Q: What does DFT (PBEsol) give for Tl2VSCl5 in I4mm (+2% biaxial strain in the (001) plane)?
A: The calculated direct band gap is 0.623 eV.

Q: What does OFR2 give for Ti3AsO2 in P-3m1?
A: The ΔEf is -1.80 eV per atom.

Q: What does vdW-DF-C09 give for trigonal BaRuGeO6 in P312, #149 (remark: doubtful: it includes the strain energy of another functional's geometry)?
A: The ΔEf is -1.79 eV per atom.

Q: What does DFT (PBEsol) give for orthorhombic NiFeSb2O8 in Cmmm, #65?
A: The ΔEf is -1.29 eV per atom.

Q: What does OFR2 give for rhodium metal (Rh) (+1% isotropic strain within the (110) plane)?
A: The N(E) within ~0.2 eV of EF is 1.327 states/eV per atom, the Fermi-surface average of vF is 6.019 10⁵ m/s, the strain-induced change in total energy is 4.757 meV/atom and the average in-plane stress (tensile positive) is 5.955 GPa.

Task: estimate the r2SCAN meta-GGA result for tetragonal LaAgSbF in P4/nmm, #129 (-1% uniaxial deformation along [001]).
Answer: mean atomic volume 21.3 Å^3/atom

Task: estimate the MN15-L result for trigonal Cu5Ni7 in P3m1, #156.
Answer: net magnetization 0.36 μB/atom

Task: estimate the HISS+SOC result for Cu9In2Ge in P4/mmm (+2% biaxial strain in the (110) plane, other dimensions held).
Answer: calculated bandgap energy 0.00 eV